First-principles data

Within r²SCAN+rVV10, CH₆ClNO (Pbcm) is found to have a formation energy per atom of -0.44 eV per atom.
Ti₂Nb₂VB₆ (Cmmm) was studied in r2SCAN meta-GGA, where its formation energy per atom equals -0.88 eV per atom.
C₄H₁₄F₄N₂Si (P2₁/c) was studied in r²SCAN+rVV10, where its formation energy per atom equals -0.92 eV per atom.
La2RuP (Amm2) was studied in r2SCAN meta-GGA, where its formation energy per atom equals -0.92 eV per atom.
Pd9AuSb2 (P4/mmm) was studied in r2SCAN meta-GGA, where its formation energy per atom equals -0.30 eV per atom.
Within r2SCAN meta-GGA, NbIr₂Pt (P4/mmm) is found to have a formation energy per atom of -0.63 eV per atom.
Zr₅TiIn₃ (P6₃/mcm) was studied in r2SCAN meta-GGA, where its formation energy per atom equals -0.31 eV per atom.
Nd2Sm2NICl4 (C2/m) was studied in r²SCAN+rVV10, where its formation energy per atom equals -2.10 eV per atom.